Simulation summary

Formula	Case	Method	Remark	Log10 of the uptake rate on Cu(111) over that on SiO2 (150 °C)
clean copper (111) versus OH-terminated amorphous SiO₂ (4.1 OH/nm²)	initial uptake of isopropoxodimethylaluminium with no inhibitor, precursor pressure of 10 Pa	transition-state theory on rev-vdW-DF2//r2SCAN+rVV10 (no better than guessing on published processes)	this method missed its lab check on sticking probabilities; first steps on ideal surfaces, not a film's selectivity; one patch of a glass that a learned potential made; the reference surface relaxed to a lower form; the slab has a lower form; this approach missed its lab check on selectivity; uptake on Cu(111) may be too high; uptake on SiO2 may be too high	-0.4